First-principles data

PBEsol predicts that CFe2Ga2Y in P4/mmm has a bulk modulus K of 170 GPa.

MACE-MPA-0 (machine-learned potential) gives GaIn4P5 in I-4 a bulk modulus K of 71 GPa.

PBEsol predicts that Ta7Mo in P4/mmm has a bulk modulus K of 216 GPa.

PET-MAD-S 1.6+D3(BJ) (machine-learned potential) gives Cd7S2Se3Te2 in R3m a bulk modulus K of 49 GPa.